WMoSe4 (P-6m2)
functional: HSE06+D3
formation energy: -0.70 eV/atom

Lu2Cu6ScIn3O12 (P-31m)
functional: r2SCAN+U
shear modulus: 40 GPa
Young's modulus: 109 GPa

NaLiGeP2 (P2/m)
functional: DFT-r2SCAN
density: 2.78 g/cm³
energy above competing phases: 37 meV/atom
cohesive energy: 3.10 eV/atom

Ni7Fe2S8 (R-3m)
functional: DFT-r2SCAN
volume: 15.2 Å³/atom

CaAg2O4 (I41/a)
functional: DFT-r2SCAN
density: 5.99 g/cm³
energy above competing phases: -61 meV/atom
cohesive energy: 3.85 eV/atom

Nb3C2H (Immm)
functional: DFT-r2SCAN
formation energy: -0.61 eV/atom

calcite-type GaBO3
functional: r2SCAN+rVV10
magnetic moment: 0.00 μB/atom

Tl2Zn3S4 (Ibam)
functional: DFT-r2SCAN
electronic permittivity by r2SCAN: 6.78

WReS3Br (P-1)
functional: r2SCAN+rVV10
volume: 19.7 Å³/atom

Sc3AlB4N2 (R-3m), spin-orbit: if heavy
functional: DFT-r2SCAN
resistivity at 300 K of a square wire 8 nm wide in r2SCAN, with any correction for spin-orbit coupling: 35.0 μΩ cm

In3SnO6 (R-3), (21-34) surface plane
functional: DFT-r2SCAN
work function: 4.19 eV

Sc2SbO2 (I4/mmm), (103) surface plane
functional: DFT-r2SCAN
surface energy: 0.84 J/m2